DFT results

MgBr2·2H2O (space group C2/m, monoclinic) by r2SCAN+rVV10 (remark: without LO-TO splitting) → highest zone-center phonon frequency 3588 cm-1